Calculated properties

RPBE predicts that the (0001) trigonal Ta2Mo3Ni7P11S2 surface (P3m1) (slab: large) has a DFT-RPBE CH3 adsorption energy of 0.99 eV.